{"formula": "W3Nb3Pt2 intermetallic", "sg": "Pmm2, no. 25", "xc": "TM", "volume per atom [Å³ per atom]": 16}